DFT results

Crystal; Space group; Case; Method; Result
Fe₂MnGa; Fm3̄m, no. 225; geometry optimized with r2SCAN; RPA; crystal cohesive energy 3.51 eV/atom
BeTe; F-43m; -; DFT (LDA); volume per atom 21.4 Å³ per atom